CsAt (space group Pm-3m) | HSE06 hybrid DFT | computed band gap: 3.7 eV
AgHg2ScSe3S (space group Cm, no. 8), on the lattice of AgHg2GaSe3S | DFT (PBEsol) | computed band gap: 0.7 eV
Ta2Si (space group P-3m1, no. 164) | HISS | computed band gap: 0.0 eV [lab value: Ta2Si (I4/mcm): band gap 0 eV (metallic, no gap)]
SnNI (space group P4/nmm, no. 129), on the lattice of CeNI | LDA+U | computed band gap: 0.0 eV
zinc-blende AlAs (space group F-43m), +1% biaxial strain in the (111) plane | r²SCAN+D3(BJ) | computed band gap: 1.8 eV [lab value: unstrained AlAs (zincblende, F-43m): band gap 2.13 eV (300 K)]
NbVMo2 (space group Fm-3m, no. 225) | r2SCAN meta-GGA | computed band gap: 0.0 eV
B3 BeTe, +1.12% shear strain between [110] and [001] | HSE06 hybrid DFT | computed band gap: 2.7 eV [lab value: unstrained BeTe (zinc blende, F-43m): band gap 2.8 eV (300 K, indirect, optical reflection)]
LiRh2NiC (space group P4/mmm, no. 123), on the lattice of MgRh2NiC | HSE06 hybrid DFT | computed band gap: 0.0 eV
RuCoNiAl3 (space group P4mm, no. 99), -2% biaxial strain in the (110) plane | HSE03 | computed band gap: 0.0 eV
BaSrPb2O6 (space group Imm2) | DFT (PBEsol) | computed band gap: 0.4 eV
Cs2KCuF6 double perovskite, -1.6% biaxial strain in the (111) plane | HSE12 | computed band gap: 5.1 eV
GaAlBP3 (space group C2221) | DD-RSH-CAM | computed band gap: 1.9 eV
Ir2RhCu (space group I-4m2, no. 119) | DFT-LDA | computed band gap: 0.0 eV
In3GaSeS3 (space group Pm), -3% biaxial strain in the (001) plane, other dimensions held | HSE06 hybrid DFT | computed band gap: 2.4 eV
In4Pb3GeTe4 (space group Cm, no. 8) | rVV10 | computed band gap: 0.0 eV
K2CuIrH6 (space group P-3m1, no. 164) | PBEsol0+SOC | computed band gap: 3.9 eV
GaAlB2As4 (space group Pm, no. 6) | DD-r²SCANH | computed band gap: 1.2 eV
CdAs2 (space group I4_122, no. 98), -0.8% uniaxial strain along [001] | HSE06 hybrid DFT | computed band gap: 0.9 eV [lab value: unstrained CdAs2 (I4122): band gap 1.0 eV (298 K)]
Hf4AlPC2 (space group P-6m2) | DFT (PBEsol) | computed band gap: 0.0 eV
B2Al2NAsP2 (space group C2, no. 5) | DFT-LDA (remark: doubtful: the gap is so narrow that the bands may be crossed or inverted) | computed band gap: 0.1 eV
YNiSb (space group P63/mmc) | TPSS | computed band gap: 0.0 eV
Pt3Pd2 (space group P-3m1, no. 164) | HSE06 hybrid DFT | computed band gap: 0.0 eV
PtV2Si2 (space group P4/mbm, no. 127) | WC | computed band gap: 0.0 eV
YAlGe (space group P2_1/m, no. 11) | r²SCAN+SOC | computed band gap: 0.0 eV